At the DFT (r2SCAN) level, orthorhombic Re$_2$CaSi$_2$ in No. 74 shows a magnetization M of 0.0 μ_B/atom.
At the r²SCAN+rVV10 level, orthorhombic Bi$_2$RhSr in No. 71 shows a magnetization M of 0.0 μ_B/atom.
According to DFT (r2SCAN), monoclinic V$_2$ZrO$_6$ in No. 8 (remark: the magnetic order is undecided) has a magnetization M of 0.2 μ_B/atom.
According to HSEsol, cubic Sn$_2$K$_2$O$_3$ in No. 199 has a magnetization M of 0.0 μ_B/atom.
According to DFT (r2SCAN), tetragonal AlZn$_2$CuS$_4$ in No. 121 has a magnetization M of 0.0 μ_B/atom.
According to r²SCAN+rVV10, cubic BiGa$_4$As$_3$ in No. 215 has a magnetization M of 0.0 μ_B/atom.
According to HSE06+D3, 3R-zirconium dichloride in No. 160 has a magnetization M of 0.0 μ_B/atom.
At the r²SCAN+rVV10 level, monoclinic MgSb$_4$Se$_7$ in No. 12 shows a magnetization M of 0.0 μ_B/atom.
At the r²SCAN+U level, monoclinic CuTi$_2$O$_{10}$P$_2$ in No. 14 (remark: the magnetic order is undecided) shows a magnetization M of 0.0 μ_B/atom.
According to DFT (r2SCAN), monoclinic Co$_{19}$Si$_8$B$_4$ in No. 5 has a magnetization M of 0.5 μ_B/atom.
At the r²SCAN+rVV10 level, Li2ZnSnSe4 in Pc shows a magnetization M of 0.0 μ_B/atom.
According to r²SCAN+U, hexagonal NbCo$_3$Li$_2$O$_8$ in No. 186 has a magnetization M of 0.0 μ_B/atom.
According to DFT (r2SCAN), trigonal ScLiTeSe in No. 156 has a magnetization M of 0.0 μ_B/atom.
According to DFT (r2SCAN), hexagonal GaIr$_3$Sc$_3$Ge$_2$ in No. 189 has a magnetization M of 0.0 μ_B/atom.
At the DFT (r2SCAN) level, monoclinic Pb$_3$Tl$_4$Na$_2$ in No. 12 shows a magnetization M of 0.0 μ_B/atom.
According to DFT (r2SCAN), tetragonal RhMnGe$_4$ in No. 140 has a magnetization M of 0.0 μ_B/atom.
At the DFT (r2SCAN) level, monoclinic GaMn$_2$Ge in No. 4 shows a magnetization M of 0.0 μ_B/atom.
According to DFT (r2SCAN), Zn2SnO4 in P4122 has a magnetization M of 0.0 μ_B/atom.
At the r²SCAN+U level, monoclinic NiAgF$_5$ in No. 15 shows a magnetization M of 0.0 μ_B/atom.
At the r²SCAN+rVV10 level, orthorhombic In$_2$BaSb$_4$ in No. 62 shows a magnetization M of 0.0 μ_B/atom.
At the DFT (r2SCAN) level, NiAs-type AlP in P63/mmc shows a magnetization M of 0.0 μ_B/atom.
According to r²SCANh, AuTb3O6 in P-1 (remark: 4f moments left out) has a magnetization M of 0.0 μ_B/atom.
At the PBE0 level, orthorhombic BaRb$_2$O$_2$ in No. 60 shows a magnetization M of 0.0 μ_B/atom.
According to r²SCAN+rVV10, LiSm2GaO in P4/mmm (remark: 4f moments left out) has a magnetization M of 0.0 μ_B/atom.
According to DFT (r2SCAN), FeCo2Sn3 in Pmma has a magnetization M of 0.0 μ_B/atom.
According to DFT (r2SCAN), cubic ordered VW$_{0.5}$Mo$_{0.5}$ in No. 216 has a magnetization M of 0.0 μ_B/atom.
According to r²SCAN+rVV10, m-gallium(II) telluride has a magnetization M of 0.0 μ_B/atom.
According to DFT (r2SCAN), rhombohedral ordered PbSe$_{0.5}$S$_{0.5}$ in No. 166 has a magnetization M of 0.0 μ_B/atom.
According to r²SCAN+U, Ruddlesden–Popper Mn$_2$Ca$_3$O$_7$ in No. 36 has a magnetization M of 0.0 μ_B/atom.
At the r²SCAN+rVV10 level, orthorhombic SnCu$_2$Tl$_2$Te$_4$ in No. 42 shows a magnetization M of 0.0 μ_B/atom.
According to r²SCAN+U, Ga2V4O11 in P-1 (remark: the magnetic order is undecided) has a magnetization M of 0.2 μ_B/atom.
At the r²SCAN0 level, wurtzite BeO in P63mc shows a magnetization M of 0.0 μ_B/atom.